First-principles data

PBEsol on HSE06 geometries gives In on Si's site next to interstitial O in diamond cubic Si (space group Fd-3m) (charge 0, spin 1/2, about Cs symmetry, nucleus: In with 4 Si at 2.51 to 2.65 Å, part of the defect, 2.65 Å from the atom with the most spin) a net spin on the atom (in its Voronoi cell) of 0.100 electrons.